Benchmark for Li2GeO3 (Cmc21)

Static dielectric constant. Calculations give 6.36 with HSEsol, 6.41 with r2SCAN meta-GGA, 7.31 with RPBE, 6.71 with PBE+D3, 6.29 with r²SCAN+D3, 6.49 with PBE0, 7.03 with GGA-PBE, 6.766 with GGA-PBEsol, 6.35 with r²SCAN+D4, 6.56 with DFT-LDA, 7.28 with revPBE, 6.5 with HSE06 hybrid DFT, 6.16 with r²SCAN0 and 6.3 with r²SCANh. Measurements give 9.5.